DFT results

Task: estimate the r2SCAN molecular dynamics result for one impact of a neutral 25 eV Ar atom on Si(100)-(2×1), with one H on each dimer atom, after adding 2.5 HCl per nm² (incident along the normal, on a line that passes 0.89 Å from H 0.8 Å below the top and 0.40 Å from Si 2.1 Å below the top, slab at 0 K, depths below the host's highest atom, negative above it) (remark: one trajectory, not a mean).
Answer: nearest-neighbor distance of the projectile at t = 35.1 fs 1.69 Å, nearest-neighbor distance of the projectile at t = 56.8 fs 2.48 Å, nearest-neighbor distance of the projectile at t = 131.9 fs 2.78 Å, nearest-neighbor distance of the projectile at t = 209.3 fs 2.48 Å, nearest-neighbor distance of the projectile at t = 296.5 fs 3.20 Å and nearest-neighbor distance of the projectile at t = 353.7 fs 3.76 Å